First-principles data

According to GGA-PBEsol, CuIrRhTi (F-43m) has a bulk modulus K of 239 GPa.
According to GGA-PBEsol, GaGeSb (P-3m1) has a bulk modulus K of 54 GPa.
At the GGA-PBEsol level, Sr2HFCl2 (P-4m2) shows a bulk modulus K of 49 GPa.
At the PET-MAD-S 1.6 (machine-learned potential) level, CuInLaSr (F-43m) shows a bulk modulus K of 40 GPa.
At the HISS level, AuLa3Ni2 (P4/mmm) shows a bulk modulus K of 68 GPa.
At the SevenNet-0 (machine-learned potential) level, Ba2PtAgN (P4/mmm) shows a bulk modulus K of 76 GPa.
At the HSE level, Pt7Zr (Fm-3m) shows a bulk modulus K of 253 GPa.
According to PET-OMat-S+D3(BJ) (machine-learned potential), BeBi2Cs4 (R-3m) has a bulk modulus K of 10 GPa.
At the GGA-PBEsol level, AlCOY (P6_3mc) shows a bulk modulus K of 162 GPa.
At the MACE-MPA-0 (machine-learned potential) level, TiPt3In2 (P4/mmm) (remark: doubtful: it relaxed to a cell whose proportions differ from the given one's by over 8%) shows a bulk modulus K of 149 GPa.
At the MACE-MPA-0 (machine-learned potential) level, Ag2Cu5 (I4/mmm) shows a bulk modulus K of 110 GPa.
At the r²SCAN level, SSe2Sn5Te2 (R3m) shows a bulk modulus K of 31 GPa.